Simulation summary

Formula & Space group & Case & Functional & Remark & Result \\
\hline
NiSn3 & P63/m & - & r²SCAN+rVV10 & - & bulk modulus B$_0$ 70 GPa \\
Ag$_2$ZnSiTe$_4$ (102) & #82 & - & r²SCAN & a learned potential puts a cut that couldn't be used 0.08 J/m² lower & electron affinity E$_{ea}$ calculated with a semilocal XC functional 4.17 eV; ionization potential (semilocal DFT) 5.26 eV \\
Tb$_3$PSe$_2$ (010) & #71 & - & RPBE & - & RPBE E$_{ads}$(N$_2$, molecular) -0.21 eV \\
Rb$_2$AgPS$_4$ & #2 & - & r²SCAN & - & E$_b$ (hydrogenic donor) 200.0 meV; donor Bohr radius 5.4 Å; total (electronic + ionic) dielectric constant ε$_0$ for screening of a point charge 7.3 \\
Ag$_2$HgSnTeSe$_3$ & #1 & - & r²SCAN & - & net magnetic moment μ 0.00 μ_B/atom \\
ZrTi$_2$Ge & #82 & - & r²SCAN & - & net magnetic moment μ 0.00 μ_B/atom \\
NaPd$_3$B & #221 & - & r²SCAN & - & net magnetic moment μ 0.00 μ_B/atom \\
Ca7Ru16SiO48 & Cm & - & r²SCAN & - & rigidity modulus 47 GPa; Young's modulus of elasticity 122 GPa \\
K$_{16}$Na$_{16}$ThO$_3$(TeO$_3$)$_{15}$ & #143 & spin polarization neglected & r²SCAN & - & E$_{form}$ -1.65 eV per atom \\
NaAlTi3O8 & Cm & (001) surface & r²SCAN & - & surface energy γ 0.80 J/m^2 \\
Ag8Cd4Sn3ReSe12S4 & Cm & - & r²SCAN+rVV10 & - & maximum atomic magnetic moment μ$_{max}$ 0.45 Bohr magnetons; saturation magnetization 0.00 T; energy of the lowest non-ferromagnetic order relative to the ferromagnetic state -7 meV per magnetic atom \\
VZn$_6$ (0001) & #148 & - & r²SCAN+rVV10 & - & work function 4.55 eV \\